intermetallic Au₃Ag₂Zn₂ [C2/m, no. 12]; GGA-PBEsol; V/N: 16.0 Å³ per atom
silver radium rhenium oxide AgRa₂ReO₆ [Fm3̄m, no. 225]; GGA-PBEsol; V/N: 15.2 Å³ per atom
intermetallic ScRhAu₂ [I4/mmm, no. 139]; SevenNet-0 (machine-learned potential) (remark: doubtful: it relaxed to a cell whose proportions differ from the given one's by over 8%); V/N: 17.1 Å³ per atom
intermetallic Ti₂NiPd₅ [I4/mmm, no. 139]; EAM (force field); V/N: 15.3 Å³ per atom
manganese cobalt oxide MnCoO₄ [C2/m, no. 12]; r2SCAN+D3(BJ); V/N: 10.3 Å³ per atom
In3Se4 [R-3m]; rVV10; V/N: 26.5 Å³ per atom
rubidium palladium platinum oxide Rb₂PdPtO₄ [Amm2, no. 38]; r²SCAN; V/N: 21.5 Å³ per atom
Mo3Cu [Pm-3n]; EAM (force field); V/N: 15.5 Å³ per atom
Cd₂HgMg₂S₄Se [Imm2, no. 44]; SevenNet-l3i5 (machine-learned potential); V/N: 20.7 Å³ per atom
scandium hafnium niobium nitride Sc₃Hf₂NbN₆ [C2/m, no. 12]; r²SCAN; V/N: 11.3 Å³ per atom
VSiTe [P4/nmm, no. 129]; rVV10; V/N: 19.7 Å³ per atom
cesium copper antimonide Cs₅CuSb₂ [R3̄m, no. 166]; SevenNet-0 (machine-learned potential); V/N: 46.7 Å³ per atom
intermetallic La₂Y₃Pd₂ [P1̄, no. 2]; PET-OMat-S (machine-learned potential); V/N: 28.5 Å³ per atom
Zr₃PtRhPdAlIn₂ [Pm, no. 6]; MACE-MPA-0 (machine-learned potential); V/N: 19.0 Å³ per atom
potassium lutetium oxide KLuO₂ [P6₃/mmc, no. 194]; MACE-MPA-0 (machine-learned potential); V/N: 15.5 Å³ per atom
niobium tin platinum selenide NbSn₂PtSe₈ [P2/m, no. 10]; SCAN+rVV10; V/N: 24.9 Å³ per atom
Cs₃La₃TeS₅ [Cm, no. 8]; PET-OMAD-S (machine-learned potential); V/N: 33.1 Å³ per atom
Sc2Pt3Sn [P-3m1]; GGA-PBEsol; V/N: 17.4 Å³ per atom
FrCsTeCl₆ [F4̄3m, no. 216]; HSE; V/N: 35.1 Å³ per atom
Nb6SeS [Pm-3]; GFN1-xTB (tight binding); V/N: 18.9 Å³ per atom
Au₂SnS₂Te [Cmc2₁, no. 36]; GGA-PBEsol; V/N: 26.8 Å³ per atom
Y3ZnAl2 [P-3m1]; MACE-MPA-0 (machine-learned potential); V/N: 23.5 Å³ per atom
Sr2AgB2S6 [C2/m]; TM; V/N: 21.0 Å³ per atom
Zr2Ta3Si4 [P21/c]; HSE; V/N: 16.4 Å³ per atom
intermetallic Ti₄Fe₃RuAl₈ [P4̄3m, no. 215]; HSE; V/N: 13.4 Å³ per atom
intermetallic Sr₃Au₂Sn [P4/mmm, no. 123]; r²SCAN; V/N: 29.3 Å³ per atom
intermetallic LaYAgCu [F4̄3m, no. 216]; r²SCAN; V/N: 24.3 Å³ per atom
intermetallic Ta₃Zr₃GaBi₂ [P6̄2m, no. 189]; r²SCAN (remark: doubtful: the cell's symmetry or starting geometry may have kept it from a lower structure); V/N: 21.0 Å³ per atom
CsKH2Br4 [I422]; WC; V/N: 30.8 Å³ per atom
Rb₂Cd₂SSe₂ [C2/m, no. 12]; r²SCAN; V/N: 31.6 Å³ per atom
magnesium silver gallium selenide Mg₂AgGaSe₄ [I4̄2m, no. 121]; HSE; V/N: 25.7 Å³ per atom
titanium monosilicide (TiSi) [Cmmm, no. 65]; PET-OMat-S (machine-learned potential) (remark: doubtful: a label or description may not fit the structure that was computed); V/N: 14.6 Å³ per atom